Computed values

crystal, symmetry, method, modulus of rigidity [GPa], modulus of elasticity [GPa]
Fe2Ni2ZnB4, #71, DFT (r2SCAN), 122, 308
Na2SiSe3, #9, DFT (r2SCAN), 9.5, 25
Ti2MoAl, #139, DFT (r2SCAN), 67, 175
TiCuAl, Cmcm, DFT (r2SCAN), 88, 217
Heusler ScPd2Al, Fm-3m, DFT-PBE, 39.3, 107
ZrBeSi, I41md, DFT (r2SCAN), 120.2, 282
Fe2TaGa, Fm-3m, DFT (r2SCAN), 98.7, 246
CsAlTi2O6, #71, r2SCAN+rVV10, 33.2, 88.2
TbNiIn, #189, DFT-PBE, 31.5, 84
EuPtZn2Ge, #107, DFT (r2SCAN), 33, 87
Tc2N, #194, DFT (r2SCAN), 181, 466
Mn3Sb, Cmcm, DFT (r2SCAN), 34.4, 88